| compound | space group | case | method | remark | result |
|---|---|---|---|---|---|
| methylated amorphous SiO2 (a model of SiOCH), with 2.8 Si-CH3 and 1.4 OH per nm² | - | reaction O-H* + Ru(acac)3 → O-Ru(acac)2* + Hacac (Ru(acac)3 = tris(acetylacetonato)ruthenium) at a full inhibitor layer of acetic acid (bound by AcOH + OH* → C2H3O2* + H2O; 0.7 per nm²), 1.45 nm² cell | rev-vdW-DF2//r2SCAN+rVV10 | not checked against measurements; crowded by its periodic images; one patch of a glass that a learned potential made; the slab may have a lower form | transition-state energy relative to the adsorbed state 2.36 eV |
| H interstitial in an amorphous In-Zn mixed oxide (In:Zn = 1:5 by moles of metal) | - | charge -1, hydroxyl configuration, O coordinated to Zn at 1.95 Å and In at 2.23 Å, second-nearest O to H at 1.63 Å | DFT (r2SCAN) | a learned potential made the glass; this method's wavenumbers just missed their lab check | ω(O-H), harmonic stretch 3053 1/cm; O-H bond length 0.997 Å; H Bader charge 0.60 e |
| Ru | P63/mmc | randomly distributed N interstitials, 12.0 defects per 100 lattice sites, static lattice, directionally averaged | r2SCAN + Kubo-Greenwood on PBEsol geometries | not checked against measurements | residual (zero-temperature) resistivity 53.1 μΩ cm; concentration-normalised residual resistivity of the defects 4.4 μΩ cm per % of sites |
| mono-H-terminated Si(100)-(2×1) (one H bonded to each dimer atom) | - | etch step (*Si)2(*SiH)SiF + HF(g) → (*Si)2SiF2 + *SiH2 (HF breaking the Si-Si dimer bond), cell area 1.18 nm² | transition-state theory on HSE06-D3(BJ)//r2SCAN+rVV10 | r2SCAN+rVV10 missed its lab check on barriers | log10 of the rate in s⁻¹ at which a free site reacts over the barrier with the gas at 1 Torr, 25 °C -16.8; log10 of the rate in s⁻¹ at which a free site reacts over the barrier with the gas at 1 Torr, 250 °C -8.2; log10 of the rate in s⁻¹ at which a free site reacts over the barrier with the gas at 1 Torr, 600 °C -3.5; base-10 logarithm of the forward rate constant in s⁻¹ at 25 °C, with the adsorbed state as the initial state -12.2; base-10 logarithm of the forward rate constant in s⁻¹ at 250 °C, with the adsorbed state as the initial state -1.6; base-10 logarithm of the forward rate constant in s⁻¹ at 600 °C, with the adsorbed state as the initial state 4.0 |
| wurtzite BeO | P63mc | interstitial hydrogen complexed with a beryllium monovacancy (H_{i}–V_{Be}), minimum-energy configuration at every charge state | hybrid DFT (HSE06) | not checked against measurements | formation energy change ΔE_form of the defect in charge state 0 for a -1.5% hydrostatic change in cell volume 53 meV; formation energy change ΔE_form of the defect in charge state 0 for a +1.5% hydrostatic change in cell volume -60 meV; formation enthalpy change of the defect in charge state 0 with -2% equibiaxial strain in the (001) plane 125 meV; formation enthalpy change of the defect in charge state 0 with +2% equibiaxial strain in the (001) plane -181 meV; ΔE_form (-1% strain, uniaxial stress ∥ [100], q = 0, most stable orientation) 17 meV; ΔE_form (+1% strain, uniaxial stress ∥ [100], q = 0, most stable orientation) -48 meV |
| gas-phase reaction Ge(OtBu)2 → Ge(OtBu) + OtBu | - | - | PBE0-D3(BJ) | not checked against measurements | bond dissociation enthalpy at 298 K 368.8 kJ/mol; ΔS_rxn at 298 K and 1 bar 191 J/(mol K) |
| wurtzite AlN with Y on 33.3% of the cation sites | - | (0001) film at -3% biaxial strain, one quasi-random Al32Y16N48 cell | DFT (LDA) | not checked against measurements | basal-plane static dielectric constant at fixed strain 10.93; static dielectric tensor component ε_33 at fixed strain 12.62 |
| Rh | - | migration of the Cu_{Rh}–V_{Rh} pair, path: the lowest for long-range travel | DFT (r2SCAN) | a rival form or path lies close; the same calculation in PBEsol missed its lab check | lowest principal component of the activation elastic dipole tensor, transition state minus the orientation average of the ground state (positive if the crystal expands) -0.6 eV; intermediate principal value of the saddle-point elastic dipole tensor relative to the orientation-averaged ground state (positive = expansive) 0.8 eV; max. principal value of the migration dipole tensor, transition state minus orientational average of the ground state (> 0 for expansion) 10.7 eV |
| third saddle point along the reaction path for Ta–O bond rupture by H3PO4 in water-solvated TaO(OH)2-OTaO(OH)2 (cluster model for Ta2O5) | - | 3 further explicit waters, etchant at 1 mol/L, a path on which the metal first binds the new group; at this point: Ta-O breaks | ωB97M-V/SMD//B3LYP-D4 | - | WBI of the Ta–O bond to the leaving group 0.06; IAO charge on the central Ta atom 1.95 e; IAO atomic charge on the departing O atom -0.78 e |
| pair of neutral Ge and Ir atoms in vacuum | - | zero of energy at infinitely separated atoms, lowest electronic state obtained | scalar-relativistic Hartree-Fock | not checked against measurements; lacks spin-orbit coupling, which matters here | interaction energy ΔE_int at 1 Å 191.3 eV; interaction energy ΔE_int at 1.1 Å 121.7 eV; interaction energy ΔE_int at 1.2 Å 76.62 eV; interaction energy ΔE_int at 1.3 Å 48.02 eV; interaction energy ΔE_int at 1.4 Å 29.76 eV; interaction energy ΔE_int at 1.5 Å 18.14 eV |
| gaseous Ru(OMe)3⁻ | - | triplet, anion of: trimethoxoruthenium | r2SCAN-D4//ωB97X-D3(BJ) | a ground state's spin is unsure | ΔE(triplet → singlet) excluding zero-point energy 0.13 eV; ΔE_elec (quintet − triplet) 0.26 eV |
| OH/H2O-terminated AlN(0001) (3:1 ratio, one ligand on every top Al) | - | etch step *Al + *OH + HF(g) → *Al-F + H2O(g) (HF turning OH into H2O), cell area 1.00 nm² | rev-vdW-DF2//r2SCAN+rVV10 | not checked against measurements; other bonds change too; the polar slab has an unscreened field; the surface is metastable, as it has a lower form | reactant adsorption energy before reaction (negative means binding) -0.83 eV |
| gas-phase dissociation SiMe3(nPr) → SiMe3 + nPr | - | - | CCSD(T)//ωB97X-D3(BJ) | not checked against measurements | bond strength (BDE, 0 K) 3.82 eV |
| gas-phase reaction Sr(OEt)2 → Sr(OH)(OEt) + C2H4 | - | - | ωB97M-V//PBE0-D3(BJ) | not checked against measurements | H_TS − H_reactants at 298 K, single step 250.4 kJ/mol; single-step barrier height in Gibbs free energy at 298 K and 1 bar 252 kJ/mol; single-step barrier height in Gibbs free energy at 500 K and 1 bar 253 kJ/mol; single-step barrier height in Gibbs free energy at 700 K and 1 bar 255 kJ/mol |
| Al2O3 on (0001)-oriented SiC (4H polytype) | - | Al atom (bonded to 4 O at 1.81 to 2.27 Å, 2 C at 2.12 to 2.33 Å and 1 Si at 2.49 Å; 2.3 Å from the defect's centre; 0.8 Å into the amorphous Al2O3 from the interface at the C face (000-1) of 4H-SiC) at a C dangling bond (backed by three Si) (charge -1; 0.9 Å into the 4H-SiC from the interface at the C face (000-1) of 4H-SiC) in a stack | r2SCAN ΔSCF on HSE06 geometries | atoms' shifts narrowly missed their lab check; one small model of the interface; the frozen core made Al's shifts 12% off in test molecules | Al 2p chemical shift relative to the same atom in the absence of the defect -0.81 eV |
| amorphous InGaZnO4 of low density (5.53 g/cm³) | - | H atom (neighbours Ga at 1.55 Å (which has 3 O); nearest O at 2.73 and 2.74 Å) at an O vacancy holding one H (charge 0; as H on metal; the missing O was bonded to 2 In and 1 Ga; nearest metals Ga at 1.7 Å, In at 2.6 Å, Ga at 2.9 Å, Zn at 3.2 Å and Ga at 3.5 Å) | LAK on r2SCAN geometries | a learned potential made the glass; it may ionize in a larger cell; this form is never the stable one in HSE06 | s-orbital spin population in the atom's PAW sphere 0.004 electrons |
| amorphous phase of In-Ga-Zn-O with 2:2:1 cation stoichiometry | - | O atom (of a hydroxyl; neighbours Zn at 1.92 Å (which has 4 O), In at 2.06 Å (5 O); H at 0.991 Å; 0.99 Å from the defect) at interstitial H (charge -1; as a hydroxyl; nearest metals Zn at 2.4 Å, Ga at 2.5 Å, In at 2.5 Å, In at 3.0 Å and Ga at 3.2 Å) | HSE06 ΔSCF on r2SCAN geometries | a learned potential made the glass; it may ionize in a larger cell; metals trap two of the electrons, and in HSE06 such forms are almost never as stable as charge +1; without the cell's charged background, about 0.2 eV higher per unit of positive charge | O 1s core-level binding energy shift relative to the O average in the defect-free film 0.90 eV |
| Ruddlesden-Popper Sr2TiO4 with 2 Al for Ti and 1 O vacancy in 4 formula units | - | lowest arrangement found, stress-free, space group Cmmm | DD-PBE0 on r2SCAN+rVV10 geometries | not checked against measurements | calculated VBM–CBM gap 3.5 eV |
| Al3Sc | Pm-3m | sodium diffusion by exchange with a vacancy, occupying the Al lattice site, associated with a missing Al atom | DFT (r2SCAN) | not checked against measurements | impurity–vacancy binding energy (positive if attractive) 0.05 eV |
| gas-phase dissociative ionization e⁻ + Pt(CO)2(CNMe) → Pt(CO)(CNMe)⁺ + CO + 2 e⁻ | - | CNMe: methyl isocyanide | ωB97M-V//ωB97X-D3(BJ) | not checked against measurements; far from the other functionals | reaction threshold energy from thermochemistry at 0 K 8.44 eV |
| Cl substituting for Mo at the coincidence interface of tetragonal MoSi2(110) with N-terminated wurtzite AlN(000-1) | - | one solute atom per 0.71 nm², matched at 4:9 surface cells, rotated by 0.1°, AlN strained by -2.8% and -3.1% | RPBE | the same calculation in r2SCAN missed its lab check; an idealized interface, with no sites tried inside the AlN; the conductor would break within itself first; the fracture surfaces are metastable; includes a transfer of charge that parted faces wouldn't have | Rice-Wang ΔW_sep per solute, solute retained on the cleaved AlN surface (< 0 embrittling) -3.27 eV |
| SiMe3(NMe2) adsorbed on diamond(100)-(2×1), with one H on each dimer atom | - | molecular adsorption, coverage 0.99 nm⁻² | r2SCAN+rVV10 | - | Bader charge on the adsorbate (net, positive for electron loss) -0.01 e; adsorption-induced vacuum level shift -0.12 eV |
| hexagonal NbSi2 | - | - | DFT (r2SCAN) | not checked against measurements | open Fermi surface sheets as a percentage of total Fermi surface area 84 %; fraction of the total Fermi surface area in closed hole pockets 16 % |
| cyclo[CH2CH2CHCHCH] adsorbed on Si/Ti-terminated C54-TiSi2(131) (axes a < b < c) | - | - | optB88-vdW//rev-vdW-DF2 | the same calculation in rev-vdW-DF2 missed its lab check | E_form using CH4 gas and H2 gas as references 4.04 eV |
| amorphous In-Zn oxide (In:Zn = 1:3) | - | O atom (bonded to 4 Zn; 2.92 Å from the defect) at interstitial H (charge -1; as H on metal; nearest metals Zn at 1.7 Å, Zn at 1.7 Å, Zn at 2.5 Å, Zn at 2.7 Å and Zn at 2.8 Å) | DFT (r2SCAN) | not checked against measurements; a learned potential made the glass; usually not the lowest form at this charge; without the cell's charged background, about 0.2 eV higher per unit of positive charge; with the core hole its sign may differ | initial-state O 1s core-level shift (CLS) from the mean O binding energy in the defect-free film -0.41 eV; initial-state ΔBE(O 1s) vs. the same atom without the defect -0.34 eV |
| gas-phase dissociative ionization e⁻ + AlH3(NMe3) → AlH2(NMe3) + H⁺ + 2 e⁻ | - | - | CCSD(T)//ωB97X-D3(BJ) | not checked against measurements | reaction threshold energy from thermochemistry at 0 K 17.36 eV |
| Nb | Im-3m | free-standing (111) nanofilm (thickness 2.97 nm), at 300 K, for charge transport in the [1-21] direction in a slab of 31 atomic planes | DFT (r2SCAN) | not checked against measurements; a slightly lower magnetic state may exist | ballistic conductance normalised to width 28.3 G₀/nm; ballistic conductance per unit area 0.738 ×10¹⁵ S/m²; (G_bal/A)/(G_bal/A)_bulk 0.397; conductivity relative to bulk at the same constant relaxation time 0.177 |
| distorted cubic TaN(100) without adsorbates | - | C atom (bonded to H and 2 C, and to Ta of the surface; C-C 1.44 to 1.52 Å, C-surface Ta 2.37 Å; one of 4 alike) of intact adsorbed aniline, areal coverage of 0.65 per square nanometer | PBEsol ΔSCF on r2SCAN+rVV10 geometries | not checked against measurements; the thin slab distorts; the surface is metastable, as it has a lower form; the slab is probably too thin, so it may be 0.4 eV off | C 1s binding energy shift vs. gaseous aniline (reference C bonded to H and 2 C, bond lengths to non-H atoms 1.39 and 1.40 Å) after adding the work function of the surface without the adsorbate -2.03 eV |
| amorphous phase of In-Ga-Zn-O with 5:1:6 cation stoichiometry | - | Zn atom (bonded to 5 O; 3.96 Å from the defect) at an O vacancy holding one H (charge -1; as H on metal; the missing O was bonded to 2 In and 2 Zn; nearest metals Zn at 2.0 Å, Zn at 2.1 Å, In at 2.1 Å, In at 2.3 Å and In at 3.7 Å) | DFT (r2SCAN) | such values missed their lab check; a learned potential made the glass; metals trap two of the electrons, and in HSE06 such forms are almost never as stable as charge +1; includes a lasting rearrangement of the glass; the sign means little, as η is near 1 | ⁶⁷Zn C_Q -25.7 MHz; electric-field-gradient (EFG) asymmetry η 0.96 |
| (-111) facet of monoclinic ZrO2 hydroxylated to 4.5 bridging OH sites per nm² | - | band of the O-H stretch of OH bonded to two Zr (4 modes per cell) at the reacting site before the step O-H* + MoO2Cl2 → O-MoO2Cl* + HCl, simulation cell of 1.3 nm² | r2SCAN+rVV10 | - | ⟨d⟩ of the stretching bonds 0.964 Å; bond-parallel Cartesian force constant k_∥ between the two bonded atoms 48.4 eV/Å² |
| SiF4 adsorbed on hydroxylated monoclinic HfO2(-111), with 2.3 terminal OH, 2.3 bridging OH and 2.3 H2O per nm² | - | coverage 0.76 per nm², intact | r2SCAN+rVV10 | a bond of the surface opens | Bader charge on the adsorbate (net, positive for electron loss) -0.07 e; adsorption-induced vacuum level shift 0.62 eV |
| gas-phase reaction Ag(hfac)(CO) → Ag(hfac) + CO | - | hfac: hexafluoroacetylacetonato | a collision-limit estimate on ωB97M-V//PBE0-D3(BJ) | not checked against measurements | log10 of an upper bound on the high-pressure rate constant in s⁻¹ at 200 °C 8.2; log10 of an upper bound on the high-pressure rate constant in s⁻¹ at 300 °C 9.8; log10 of an upper bound on the high-pressure rate constant in s⁻¹ at 400 °C 11.0 |